compound & symmetry & functional & result \\
\hline
BaMgS4Sn & No. 9 & DFT (PBE) & total magnetic moment per atom 0.00 Bohr magnetons per atom \\
Li7Fe9O16 & P222 & r2SCAN+U & maximum local magnetic moment 3.95 Bohr magnetons; saturation magnetic polarisation J_s 0.12 T; energy of the lowest non-ferromagnetic order relative to the ferromagnetic state -132 meV per magnetic atom \\
Fe2O9P2 & No. 2 & r2SCAN+U & maximum local magnetic moment 3.84 Bohr magnetons; saturation magnetic polarisation J_s 0.00 T; energy of the lowest non-ferromagnetic order relative to the ferromagnetic state -168 meV per magnetic atom \\
S2Ta & No. 166 & r2SCAN+D3 & calculated energy band gap 0.00 eV \\